Calculated properties

[HISS] Pd7AlGe2 in I4/mmm, #139, (100) surface, 6.0 Å film: D(E) averaged from about 0.2 eV below to about 0.2 eV above EF = 0.263 states/eV per atom
[HSE06] Sr4Nb3O10 in I4/mmm, #139: D(E) averaged from about 0.4 eV below to about 0.4 eV above EF = 0.177 states/eV per atom
[r²SCAN] Mg3VRh4 in R-3m: D(E) averaged from about 0.4 eV below to about 0.4 eV above EF = 0.433 states/eV per atom
[r²SCAN] PdNi3 in C2/m, #12, (010) surface, 5.2 Å film: electron work function = 4.34 eV
[PBEsol] PtAu in P4/nmm, #129, (100) surface, 11.2 Å film: E_surf = 1.70 J/m^2
[r²SCAN] ZrNi2Si2 in I4/mmm, #139, Cr-on-Zr substitution (Cr_Zr), 1 in 5: D(E) averaged from about 0.4 eV below to about 0.4 eV above EF = 0.557 states/eV per atom, spin polarisation near the Fermi level = 3.25 %, total spin magnetic moment of the cell = 2.379 μB, highest spin moment of any atom = 3.623 μB
[TM] FeCoNi3 in I4mm, #107 (remark: doubtful: it includes the strain energy of another functional's geometry): ΔEf = -0.01 eV/atom
[HSE06] BaMgSeSO8 in R3, #146: mean atomic volume = 13.5 Å³ per atom
[HSE06] Sc5Co2In4 in Pbam, (100) surface, 3.7 Å film: electron work function = 3.28 eV
[MACE-MPA-0 (machine-learned potential)] Hf2FeCoNi5 in P-1: ΔEf = -0.39 eV/atom
[r²SCAN] Au4Ag3In2 in C2/m, #12: min. internuclear distance = 2.912 Å
[MACE-MPA-0 (machine-learned potential)] Rb2LaBiSe4 in P2/m, #10, Zn-on-Bi substitution (Zn_Bi), 1 in 4: substitution energy = 0.99 eV
[r²SCAN] Y3SbO7 in Cmcm, #63, Hf-on-Y substitution (Hf_Y) (8-fold site), 1 in 12 (remark: doubtful: two programs disagree under PBEsol): total spin magnetic moment of the cell = 1 μB
[HSEsol] Mg2Ir3Sb, (10-10) film, about 8 Å thick (on the ordered crystal's own axes): calculated bandgap = 0.00 eV
[GW (G₀W₀@r2SCAN)] Na2CrO4 in I-42m: calculated largest eigenvalue gap in the neighborhood of the Fermi level = 6.611 eV, calculated electronic gap between occupied and empty levels = 6.611 eV
[LAK] MgFe3O4 in Pm-3m, #221 (remark: doubtful: it includes the strain energy of another functional's geometry): alloy formation enthalpy from the Fm-3m parent compounds FeO and MgO = 43.56 meV atom⁻¹